r²SCAN gives rhombohedral In2NiCu2Ag3 (space group R3m, #160) (external pressure of 10 GPa) a volume change of -7.019 %.

HSE gives tetragonal Mg2Pb2SSe3 (space group P4mm, #99) (external pressure of 3 GPa) a volume change of -5.174 %.

HSE gives ZnS (space group P63mc) (at 10 GPa) a volume change of -9.972 %.

HSE06+D3 predicts that rhombohedral CS14 (space group R-3m, #166) (external pressure of 1.5 GPa) has a volume change of -14.07 %.

GGA-PBEsol predicts that MnFeCoNi (space group I-4m2) (at 6 GPa) has a volume change of -2.347 %.

r²SCAN+rVV10 predicts that rhombohedral Ga4BN4As (space group R3m, #160) (external pressure of 2 GPa) has a volume change of -2.496 %.

r²SCAN predicts that tetragonal Al4Ru5Nb (space group P4/mmm, #123) (external pressure of 3 GPa) has a volume change of -1.283 %.

HSE gives rhombohedral CdH12TeO9 (space group R3, #146) (external pressure of 3 GPa) a volume change of -8.425 %.

GGA-PBEsol gives hexagonal AlCo5 (space group P-62m, #189) (external pressure of 2 GPa) a volume change of -0.903 %.

GGA-PBEsol predicts that tetragonal Co3Cr2 (space group I4/mmm, #139) (external pressure of 10 GPa) has a volume change of -3.221 %.

r²SCAN gives tetragonal TaLaO4 (space group I4_1/a, #88) (external pressure of 10 GPa) a volume change of -7.281 %.

r²SCAN predicts that rhombohedral Hg2SnMg2S5 (space group R3m, #160) (external pressure of 12 GPa) has a volume change of -11.59 %.

r²SCAN gives Co2AgCuAl6 (space group P3m1) (at 12 GPa) a volume change of -7.613 %.

r²SCAN predicts that Hf2ZrN2 (space group R3m) (at 5 GPa) has a volume change of -2.179 %.

r²SCAN predicts that rhombohedral Ba4O3 (space group R-3m, #166) (external pressure of 2 GPa) has a volume change of -4.159 %.

GGA-PBEsol gives Ce2Ir3PdSi4 (space group P-4m2) (at 5 GPa) a volume change of -2.663 %.

HSE predicts that hexagonal SrNiO3 (space group P63/mmc) (at 6 GPa) has a volume change of -5.062 %.

HSE predicts that RbNiO6I (space group P312) (at 1.5 GPa) has a volume change of -2.684 %.

HSE06+D3 predicts that C4F6 (space group R-3m) (at 1.5 GPa) has a volume change of -11.37 %.

r²SCAN predicts that rhombohedral AlIn6P3As4 (space group R3m, #160) (external pressure of 1 GPa) has a volume change of -1.313 %.

GGA-PBEsol predicts that hexagonal NiCo3 (space group P-6m2, #187) (external pressure of 8 GPa) has a volume change of -3.007 %.

r²SCAN+D3(BJ) gives tetragonal BNH2 (space group P4_32_12, #96) (external pressure of 1 GPa) a volume change of -7.658 %.

r²SCAN+rVV10 predicts that Bi3SbTe6 (space group R-3m) (at 4 GPa) has a volume change of -8.906 %.

HSE predicts that NiAs-type BeSe (external pressure of 8 GPa) has a volume change of -6.967 %.

r²SCAN predicts that tetragonal Pd6SbTe2 (space group I4mm, #107) (external pressure of 2.5 GPa) has a volume change of -2.286 %.

r²SCAN gives rhombohedral Sn5STe4 (space group R-3m, #166) (external pressure of 2 GPa) a volume change of -3.895 %.

r²SCAN gives tetragonal BiCu2In2Sb (space group P-4m2, #115) (external pressure of 2 GPa) a volume change of -2.720 %.

r²SCAN predicts that rhombohedral In4Ga3As4Sb3 (space group R3m, #160) (external pressure of 4 GPa) has a volume change of -6.054 %.

HSE06+D3 predicts that rhombohedral AsCl3 (space group R-3, #148) (external pressure of 1.5 GPa) has a volume change of -19.55 %.

HSE predicts that tetragonal CdMgS2 (space group P4/mmm, #123) (external pressure of 3 GPa) has a volume change of -3.382 %.

r²SCAN gives Pb4Sn4SeTe7 (space group R3m) (at 1.5 GPa) a volume change of -3.012 %.

HSE06+D3 gives tetragonal ZnSn2Mg3O6 (space group P4mm, #99) (external pressure of 3 GPa) a volume change of -10.87 %.